Calculated properties

Q: What does DFT (r2SCAN) give for tetragonal RbCo2As2 [I4/mmm]?
A: The average volume per atom is 20.2 A^3/atom.

Q: What does DFT (PBE) give for orthorhombic YbBe2N2 [Fddd]?
A: The K0 is 164 GPa.

Task: estimate the the learned potential PET-OMATPES, at its own relaxed structure and not DFT's result for orthorhombic LaCrO2H [Pnma].
Answer: mean atomic volume of the MLFF-optimized structure 11.76 A^3/atom, formation energy ΔEf with structures relaxed and evaluated by a machine-learned interatomic potential -2.252 eV/atom and MLIP energy above competing phases (MLIP-relaxed structures) 98 meV atom⁻¹

Q: What does DFT (PBE) give for M-type LuTaO4 [C2/c]?
A: The ΔEf is -3.20 eV/atom.

Task: estimate the DFT (r2SCAN) result for rhombohedral CeU4N5 [R-3m].
Answer: maximum local moment m_max 1.52 Bohr magnetons, net magnetization 0.00 T, absolute value of the spin polarization at EF 0.0 % and FM stabilisation energy against the most favourable competing order -23 meV per magnetic atom

Q: What does DFT (PBEsol) give for monoclinic europium oxysulfate (Eu2O2(SO4)) [C2/c]?
A: The Hubbard-I f-to-conduction-band excitation energy is 8.7 eV.

Q: What does hybrid DFT (HSE06) give for orthorhombic AgMn2FeSe4 [Pmn21]?
A: The calculated smallest direct band-gap energy Eg,dir is 1.55 eV.

Q: What does DFT (r2SCAN) give for monoclinic CaYbHf2O6 [P21/m]?
A: The calculated density is 8.71 g/cm³, the formation energy with respect to competing phases is 0 meV atom⁻¹ and the cohesive energy Ec is 7.02 eV/atom.

Q: What does hybrid DFT (HSE06) give for orthorhombic Lu2H2TeSe [Pmc21]?
A: The calculated energy band gap is 2.11 eV.

Task: estimate the r2SCAN+rVV10 result for rhombohedral rubidium magnesium phosphate (RbMgPO4) [R-3].
Answer: average volume per atom 14.2 A^3/atom

Q: What does r2SCAN+U give for Fe3VO6 [Pc]?
A: The calculated density is 5.14 g/cm³ and the formation energy with respect to competing phases is 8 meV atom⁻¹.

Q: What does DFT (r2SCAN) give for KScSnO4 [Pm]?
A: The ΔEf is -2.53 eV/atom.

Q: What does DFT (r2SCAN) give for D03 FeCo3?
A: The ΔEf is -0.08 eV/atom.

Q: What does r2SCAN+D4 give for triclinic C6H4O4S2 [P1]?
A: The calculated smallest direct band-gap energy Eg,dir is 2.34 eV.

Task: estimate the DFT (PBE) result for monoclinic barium calcium tungstate (Ba2CaWO6) [C2/m].
Answer: net magnetic moment μ 0.00 μB per atom

Q: What does GW (G0W0 from r2SCAN) give for monoclinic HfZrO2S2 [P21]?
A: The calculated energy band gap is 3.94 eV.

Task: estimate the DFT (r2SCAN) result for yavapaiite-type BaMo(PO4)2.
Answer: calculated energy band gap 0.24 eV

Q: What does r2SCAN+U give for monoclinic Sr3Co2IrO9 [Cm]?
A: The maximum local moment m_max is 1.04 Bohr magnetons, the net magnetization is 0.00 T and the FM stabilisation energy against the most favourable competing order is -10 meV per magnetic atom.

Q: What does GW (G0W0 from r2SCAN) give for cubic CsLiSi2 [Fd-3m] (start: r²SCAN)?
A: The calculated energy band gap is 1.59 eV.

Q: What does DFT (r2SCAN) give for orthorhombic CaIr3Ge2 [Imma]?
A: The calculated density is 12.29 g/cm³, the formation energy with respect to competing phases is 58 meV atom⁻¹, the cohesive energy Ec is 5.76 eV/atom and the DOS at EF is 0.37 per eV per atom.

Task: estimate the DFT (r2SCAN) result for trigonal Eu6N3Br2F [P-3m1].
Answer: average volume per atom 20.7 A^3/atom

Task: estimate the r2SCAN+U result for rhombohedral Li3CrF6 [R-3].
Answer: net magnetic moment μ 0.30 μB per atom

Task: estimate the DFT (r2SCAN) result for orthorhombic HfNbOsB [Amm2].
Answer: net magnetic moment μ 0.00 μB per atom

Task: estimate the DFT (r2SCAN) result for trigonal Cs2RbKRu2O8 [P-3m1].
Answer: calculated smallest direct band-gap energy Eg,dir 1.34 eV

Q: What does r2SCAN+D4 give for tetragonal copper(II) fluoride (CuF2) [I41/amd]?
A: The calculated density is 4.58 g/cm³ and the formation energy with respect to competing phases is 66 meV atom⁻¹.
In experiments on CuF2 (P21/c), the density is 4.85 g/cm³.

Task: estimate the DFT (PBE) result for rhombohedral TiMoC2 [R-3m].
Answer: ΔEf -0.44 eV/atom

Task: estimate the r2SCAN+U result for KFeF3 [I4/mcm].
Answer: calculated smallest direct band-gap energy Eg,dir 3.32 eV

Q: What does DFT (PBE) give for cubic EuTl3 [Pm-3m]?
A: The calculated energy band gap is 0.00 eV.

Task: estimate the DFT (r2SCAN) result for orthorhombic LiCuS [Pnma].
Answer: calculated density 3.28 g/cm³, formation energy with respect to competing phases 47 meV atom⁻¹ and cohesive energy Ec 3.63 eV/atom

Q: What does r2SCAN+rVV10 give for rhombohedral Pb(OH)3 [R3]?
A: The calculated density is 5.78 g/cm³ and the cohesive energy Ec is 3.72 eV/atom.

Q: What does hybrid DFT (HSE06) give for α-Ga4GeO8 [C2/m]?
A: The calculated energy band gap is 4.25 eV.

Task: estimate the DFT (r2SCAN) result for tetragonal YFeC [P4/mmm].
Answer: maximum local moment m_max 2.11 Bohr magnetons, net magnetization 0.00 T, absolute value of the spin polarization at EF 0.0 % and FM stabilisation energy against the most favourable competing order -247.6 meV per magnetic atom